1. clean (110) surface of tungsten, MoF6 adsorbed on a full inhibitor layer of 3-hexyne (bound by hexyne → C6H9* + ½ H2; 3.4 per nm²), less one molecule per cell,, cell footprint 1.48 nm²: transition-state theory on r2SCAN+rVV10 (remark: not checked against measurements; with estimated vibrations) Arrhenius desorption activation energy of the intact molecule at 400 °C 3.35 eV, log10 of the attempt frequency for molecular desorption in s⁻¹ at 400 °C 16.6, 250 °C rate constant for desorption as the intact molecule, as log10(k/s⁻¹) -15.7, 400 °C rate constant for desorption as the intact molecule, as log10(k/s⁻¹) -8.5, 550 °C rate constant for desorption as the intact molecule, as log10(k/s⁻¹) -3.9
2. a-Si3N4 with 4.3 NH2/nm² and 4.3 NH/nm², H2O adsorbed on a full inhibitor layer of HCOOH (bound by HCOOH + NH2* → CHO2* + NH3; 4.3 per nm²), cell footprint 1.16 nm²: transition-state theory on optB88-vdW//r2SCAN+rVV10 (remark: r2SCAN+rVV10 missed its lab check on layers' densities and losses; one patch of a glass that a learned potential made; the slab has a lower form) Arrhenius desorption activation energy of the intact molecule at 250 °C 0.39 eV, 150 °C rate constant for desorption as the intact molecule, as log10(k/s⁻¹) 10.9, 250 °C rate constant for desorption as the intact molecule, as log10(k/s⁻¹) 11.8, 350 °C rate constant for desorption as the intact molecule, as log10(k/s⁻¹) 12.4, 450 °C rate constant for desorption as the intact molecule, as log10(k/s⁻¹) 12.8